native molybdenum oxide, modeled as amorphous MoO3 with 4.1 OH groups per nm², compared with amorphous SiO2 with 4.1 OH groups per nm², initial uptake of bis(acetylacetonato)dicarbonylruthenium with no inhibitor, gas-phase precursor at a pressure of 10 Pa / transition-state theory on rev-vdW-DF2//r2SCAN+rVV10 (no better than guessing on published processes) (remark: this method missed its lab check on sticking probabilities; first steps on ideal surfaces, not a film's selectivity; one patch of a glass that a learned potential made; the limits are for a further step that takes 1 s or no time; the slab has a lower form; this approach missed its lab check on selectivity; uptake on SiO2 is rough; uptake on oxidised Mo is rough) / lower bound on log10 of the oxidized Mo:SiO2 uptake-rate ratio at 150 °C 0.2 / upper end of the estimated range of log10 of the oxidized Mo to SiO2 uptake rate ratio at 150 °C 6.1